When Cd substituting for In (site 2 of 4) in In4AlPSb4 (space group Cm) (1 in 12) is calculated with PBEsol (remark: doubtful), the ΔE_sub is 0.36 eV.
When Sc on the Sr site in BaSr2S3 (space group Immm, orthorhombic) (1 out of 10) is calculated with PET-OMAD-S (machine-learned potential), the ΔE_sub is 1.07 eV.
We ran LDA on Se substituting for Ta in wolframite-type ScTaO4 (space group P2/c) (1 in 4) (remark: doubtful: it includes the strain energy of another functional's geometry) and found that its ΔE_sub is 9.31 eV.
We ran MS1 on P on the C site (next to 2 Nb, 2 Ta and 2 Ti) in ordered TiTa0.5Nb0.5C2 (space group I4/mmm, tetragonal) (1 out of 16) (remark: doubtful: it includes the strain energy of another functional's geometry) and found that its ΔE_sub is 1.85 eV.
We ran BEEF-vdW on Au on the Ag site in AgCu4Al3 (space group Pmma, orthorhombic) (1 out of 4) (remark: doubtful: it includes the strain energy of another functional's geometry) and found that its ΔE_sub is -0.47 eV.
We ran PBEsol on Cd substituting for Al (6-fold site) in CaY2Cu2Al7 (space group R-3m) (1 in 28) and found that its ΔE_sub is 0.50 eV.
We ran vdW-DF2 on Cd on the Cu site in BaCuBi (space group P-6m2, hexagonal) (1 out of 8) (remark: doubtful: it includes the strain energy of another functional's geometry) and found that its ΔE_sub is 0.16 eV.
When Al on the Ti site in Ni3Sn-type Ti3In (1 out of 18) is calculated with PBEsol, the ΔE_sub is -0.17 eV.
We ran r²SCAN on Ca on the Cd site in hawleyite (CdS) (1 out of 16) and found that its ΔE_sub is -2.55 eV.
We ran LDA on I substituting for S (site 2 of 2) in MgZnS2 (space group Pna21) (1 in 16) (remark: doubtful: it includes the strain energy of another functional's geometry) and found that its ΔE_sub is 2.68 eV.
When Fe on the Ru site in MgRu2Ge2 (space group P4/mbm, tetragonal) (1 out of 12) is calculated with r²SCAN, the ΔE_sub is 1.27 eV.
We ran WC on As on the S site in AuGaS2 (space group R-3m, rhombohedral) (1 out of 14) (remark: doubtful: it includes the strain energy of another functional's geometry) and found that its ΔE_sub is 2.13 eV.
When Au on the Pt site (site 1 of 4) in Ti2Pt9Ge (space group P4/mmm, tetragonal) (1 out of 18) is calculated with MACE-MPA-0 (machine-learned potential), the ΔE_sub is 0.66 eV.
We ran mBEEF on Sn on the Te site (4-fold site) in Ga2Te5 (space group I4/m, tetragonal) (1 out of 20) (remark: doubtful: it includes the strain energy of another functional's geometry) and found that its ΔE_sub is -0.05 eV.
When Mo substituting for Fe in LiLa2FeO6 (space group R-3) (1 in 4) is calculated with HSE06 (remark: not the ground state; doubtful: it includes the strain energy of another functional's geometry), the ΔE_sub is -4.32 eV.
We ran HSE06 on W on the Si site in Ti5Si3 (space group P63/mcm, hexagonal) (1 out of 12) and found that its ΔE_sub is 3.76 eV.
We ran PBEsol on Br substituting for Te (3-fold site) in Sb4Te3 (space group R-3m) (1 in 12) and found that its ΔE_sub is -0.08 eV.
When W on the Zr site in Zr2Al3 (space group Fdd2, orthorhombic) (1 out of 12) is calculated with r²SCAN+rVV10 (remark: doubtful: it includes the strain energy of another functional's geometry), the ΔE_sub is 1.56 eV.
When Nb substituting for In in In (space group I4/mmm) (1 in 32) is calculated with r²SCAN (remark: doubtful), the ΔE_sub is 1.05 eV.
When Ru substituting for Al (site 1 of 3) in TiAl2 (space group Cmmm) (1 in 24) is calculated with PBEsol, the ΔE_sub is -0.13 eV.
We ran r²SCAN on Ga on the Sn site in NiAs-type SnCu (space group P63/mmc, hexagonal) (1 out of 16) and found that its ΔE_sub is 0.01 eV.
When H on the N site in CrNbCN (space group P4/mmm, tetragonal) (1 out of 8) is calculated with r²SCAN, the ΔE_sub is 1.52 eV.
We ran HSE06 on Li on the Mg site in Mg2Pt9Sb (space group P4/mmm, tetragonal) (1 out of 8) and found that its ΔE_sub is 1.11 eV.
When Hg substituting for Zn in MgRh4ZnGa2 (space group P4/mmm) (1 in 4) is calculated with LDA (remark: doubtful: it includes the strain energy of another functional's geometry), the ΔE_sub is 1.41 eV.